DFT results

Calculations on CoCuAg8 [No. 65] with DFT (PBEsol) (remark: not the ground state) yield a D(E) averaged from about 0.2 eV below to about 0.2 eV above EF of 0.534 states/eV per atom, a spin polarization near the Fermi level of -55.13 %, an arithmetic mean of the Voigt and Reuss shear moduli of 41.78 GPa, a Young's modulus E in the Hill approximation of 113.0 GPa, a largest single-site spin moment (m_max) of 1.530 Bohr magnetons and a Poisson's ratio νH in the Hill approximation of 0.353. With DFT (LDA), we obtain for CaPbTeBr2 [No. 10] a me* of 0.32 m₀. With r2SCAN+D4, we obtain for AgSbO2 [No. 15] a me* of 0.55 m₀. Calculations on LiAgAl2Se3Te [P1] with DFT (PBEsol) yield a lowest zone-center optical phonon frequency (negative if imaginary) of 41.10 cm^-1, a one-third of the trace of the high-frequency dielectric tensor of 6.564 and a zero-frequency electronic refractive index (directional average) of 2.562. With TM, we obtain for TiNbAl4 [No. 216] a D(E) averaged from about 0.2 eV below to about 0.2 eV above EF of 0.473 states/eV per atom. Calculations on D019 WIr3 [No. 194] with PET-OMat-S (machine-learned potential) yield an E_f of -0.38 eV per atom. With PET-OMat-S (machine-learned potential), we obtain for TaWTi2C4 [No. 25] a volume of 10.9 A^3/atom. With r2SCAN+rVV10, we obtain for CaCo2Si2 [No. 139] (uniaxial strain ∥ [110]: +3%) a D(E) averaged from about 0.2 eV below to about 0.2 eV above EF of 0.411 states/eV per atom, an energy difference ΔE with respect to the unstrained lattice of 9.924 meV atom⁻¹ and a uniaxial stress (+ tensile, − compressive) of 7.162 GPa. With LDA (VWN), we obtain for Ru2Co3 [No. 12] a magnetization M of 0.82 Bohr magnetons per atom. Calculations on TiNiSb [No. 129] with DFT (r2SCAN) (remark: without LO-TO splitting) yield a top zone-centre optical mode of 247 cm^-1. Calculations on SnTaNbSO5 [No. 8] with DFT (PBEsol) yield a volume of 16.4 A^3/atom. Calculations on 2H-WSe2 [No. 194] (sheared by +3.6% between the [11-20] and [0001] axes) with r2SCAN+D3(BJ) yield a computed energy gap of 1.11 eV. When WSe2 (P63/mmc) is measured, the band gap is 1.2 eV (n-type). With PET-OMAD-S (machine-learned potential), we obtain for Ba2ScSbO6 [Fm-3m] an average lattice thermal conductivity at 300 K of 6.801 W/m·K and an orientation-averaged phonon thermal conductivity at 300 K for isotopically pure material of 6.832 W/m·K. Calculations on PtSeSO8 [Cm] (-0.8% biaxial strain in the (010) plane) with rVV10 yield an energy difference ΔE with respect to the unstrained lattice of 0.275 meV atom⁻¹ and a mean in-plane normal stress in the tension-positive convention of -0.399 GPa. With hybrid DFT (HSE06), we obtain for CdGa2SnAs4 [No. 121] an E_f of -0.31 eV per atom. With hybrid DFT (HSE06), we obtain for YAgSeS [No. 156] ((0001) biaxial strain, ε = -0.5%) a computed smallest direct gap of 2.675 eV. Calculations on InGaPSb [R3m] with DFT (r2SCAN) yield a volume of 27.4 A^3/atom. With hybrid DFT (HSE06), we obtain for Ge5C3 [R3m] a volume of 15.2 A^3/atom. Calculations on Y2Pd2Ge [Immm] with DFT (PBEsol) yield a lowest zone-center optical phonon frequency (negative if imaginary) of 82.42 cm^-1, an electron-phonon coupling constant λ of 0.620 and an electronic mean free path at T = 300 K of 3.100 nm. With DFT (PBEsol), we obtain for Ga2S3 [No. 167] a lowest zone-center optical phonon frequency (negative if imaginary) of 75.63 cm^-1, an average lattice thermal conductivity at 300 K of 3.332 W/m·K, a lattice contribution to the thermal conductivity normal to the c axis at 300 K of 2.846 W/m·K, a lattice thermal conductivity κL along c at 300 K of 4.305 W/m·K and an orientation-averaged phonon thermal conductivity at 300 K for isotopically pure material of 3.348 W/m·K. Calculations on YbNi4Zn [No. 216] with BEEF-vdW (remark: doubtful) yield a D(E) averaged from about 0.2 eV below to about 0.2 eV above EF of 1.150 states/eV per atom and a spin polarization near the Fermi level of -13.36 %. With SevenNet-0 (machine-learned potential), we obtain for Ca2Cu [No. 139] a lowest zone-center optical phonon frequency (negative if imaginary) of 104.9 cm^-1. With DFT (PBEsol), we obtain for TlAuI2 [No. 12] (uniaxial strain ∥ [001]: +0.5%) a computed smallest direct gap of 1.863 eV. With r2SCAN+SOC, we obtain for Mg3Zn3S2Se4 [No. 8] (+2% strain along [010], no Poisson relaxation) a computed smallest direct gap of 2.384 eV. Calculations on CuZn2Si [No. 25] (same cell size and shape as CuZn2Al) with HSE12s yield a computed energy gap of 0.00 eV. Calculations on Zr4Ta4Al3Ga [No. 38] with SOGGA11 yield a volume of 19.9 A^3/atom. Calculations on SrPdZn2In [No. 44] with AM05 yield an E_f of -0.34 eV per atom. With DFT (PBEsol), we obtain for NbMoGe2 [No. 156] an E_f of -0.22 eV per atom. Calculations on MoRuNi2 [Pmm2] with revTPSS yield a volume of 12.3 A^3/atom. Calculations on VNb2Mn3 [P4/mmm] with DFT (PBEsol) yield a lowest zone-center optical phonon frequency (negative if imaginary) of 101.1 cm^-1. Calculations on MgPd2Zn [No. 65] with DFT (PBEsol) yield an E_f of -0.64 eV per atom. With optPBE-vdW, we obtain for Ti2RhZn [Fm-3m] (remark: without LO-TO splitting) a top zone-centre optical mode of 215 cm^-1.